Compound, Symmetry, Case, Functional, Remark, Result
diffusion of the Al vacancy along the coincidence interface of Al3Sc(111) with N-terminated wurtzite AlN(000-1), -, "4:13 coincidence cell, rotation angle 13.9°, AlN strained by 3.2% and 3.2%", RPBE, the same calculation in r2SCAN missed its lab check; an idealized interface, "migration barrier (along [10-1]) 0.77 eV; migration barrier (along [-12-1]) 0.80 eV; migration barrier in the easiest direction minus the bulk's -0.13 eV; migration barrier in the easiest direction minus the bulk's, plus the segregation energy -0.75 eV"
amorphous In-Zn oxide (In:Zn = 1:1), -, "O atom (of a hydroxyl; neighbours Zn at 1.98 Å (which has 4 O), In at 2.15 Å (5 O), Zn at 2.20 Å (4 O); H at 1.004 Å; 1.0 Å from the defect) at interstitial H (charge +1; as a hydroxyl; nearest metals Zn at 2.5 Å, Zn at 2.5 Å, In at 2.6 Å, Zn at 2.9 Å and Zn at 2.9 Å)", LAK with a full core hole on r²SCAN geometries, such values missed their lab check; a learned potential made the glass, shift of the onset of the O K-edge absorption (relative to the same atom without the defect) 2.37 eV; shift of the centroid of the O K-edge absorption (relative to the same atom without the defect) 0.93 eV
one Pd atom filling a single Si vacancy 5.0 Å beneath the Ni/Si-terminated (010) facet of NiSi, -, unit cell with b < a < c, RPBE on rescaled rev-vdW-DF2 geometries, the same calculation in rev-vdW-DF2 missed its lab check on pure metals, "substitution energy (Pd taken from solid Pd, Si returned to solid Si) 1.35 eV"
bulk CaF2, Fm-3m, etch reaction CaF2(s) + HCOOH(g) → CaF(HCOO)(g) + HF(g), HSE06-D3(BJ)//r²SCAN+rVV10, only r2SCAN+rVV10 has a lab check's verdict, overall reaction energy per atom removed 4.11 eV
monoclinic Al7ScN8, Cm, "Au substitutional on Sc (Au_Sc), atomically ordered alloy", r²SCAN with HSE06 band edges, the carriers may be the host's own; a charge may not be stable, highest stable charge 2 e
dimer-reconstructed Si(100)-(2×1) surface with each dimer atom capped by one Br, -, "etch step (*Si)2SiBr2 + H(g) → (*Si)SiHBr2 + *Si• (H• breaking the Si-Si back bond; once the site has reacted with 1 Br2), simulation cell with a 1.18 nm² cross-section parallel to the surface", rev-vdW-DF2//r²SCAN+rVV10, not checked against measurements; includes the strain of a crowded layer; one ligand starts as a bridge to another atom; other bonds change too, "reaction energy (from the separated reactants to the product, at the best site found) -2.29 eV"
Ge_3≡Ge• + OH near the SiO2/Ge(001) interface, -, at a depth of 1.0 Å in the Ge from interface 2, hybrid DFT (HSE06), one site in one model; shallow levels aren't counted; a lower structure may be missing; its depth differs with its charge, stable charge across the gap of Ge 0.00 e
tetragonal Al3Ru2, I4/mmm, "Na diffusion via vacancies, Al-substitutional, in a pair with V_Al, rich limits at Δμi = 0 or zero vacancy formation energy, whichever is reached first, without other compounds", RPBE on r²SCAN geometries, the same calculation in r2SCAN missed its lab check; an upper bound; diffusion in real samples may be far faster, activation energy of diffusion with equilibrium vacancies (Ru-rich) 2.69 eV; activation energy of diffusion with equilibrium vacancies (Al-rich) 3.81 eV